orthorhombic germanium telluride (Pnma, no. 62) by optB88-vdW (remark: doubtful: it includes the strain energy of another functional's geometry) => formation enthalpy -0.1 eV atom⁻¹ [experiment: GeTe (R3m): formation enthalpy = -7.8 kcal/mol (298 K)]
rhombohedral PdPtH6 (R-3, no. 148) by SG4 => formation enthalpy 0.1 eV atom⁻¹
ZrO2 (Pnma) by r²SCAN => formation enthalpy -3.7 eV atom⁻¹ [experiment: ZrO2 (α, monoclinic, P21/c): formation enthalpy = -263.04 kcal/mol (single crystal, 298.15 K)]
BaAs2Sb (C2/m) by PBEsol => formation enthalpy -0.6 eV atom⁻¹